Ba2PrInTe5 (space group Cmc21)
functional: hybrid DFT (HSE06)
remark: without spin-orbit coupling
assured valence-band Fermi surface complexity factor N$_v$*K* from HSE06: 1.4
assured hole DOS mass m$_{dh}$ calculated with the HSE06 hybrid functional: 0.92 m_e
HSE06 Fermi surface complexity factor for electrons: 1.2
effective mass m* of electrons along the axis of smallest mass from the HSE06 hybrid functional: 0.14 m_e
HSE06 electron effective mass along the heaviest direction: 0.89 m_e
min[E$_{CB2}$(k) − E$_{CB1}$(k)] for k near the CBM (HSE06): 0.33 eV